According to PET-OMat-S (machine-learned potential), a Ge-on-N substitution (site 3 of 3) in Y2C3N6 (space group C2/m) (1 of 18 replaced) has a substitutional energy of 5.7 eV.

At the r2SCAN level, a Cu-on-Co substitution in CoMoVTi (space group P4mm) (1 of 8 replaced) shows a substitutional energy of 0.2 eV.

At the BEEF-vdW level, an As-on-O substitution (site 2 of 2) in Nb4O5 (space group P4_2/nmc) (1 of 20 replaced) (remark: doubtful: it includes the strain energy of another functional's geometry) shows a substitutional energy of 6.9 eV.

At the vdW-DF2 level, a Mn-on-Mo substitution (site 3 of 3) in Rh5Mo3 (space group Amm2) (1 of 12 replaced) (remark: doubtful: it includes the strain energy of another functional's geometry) shows a substitutional energy of 0.0 eV.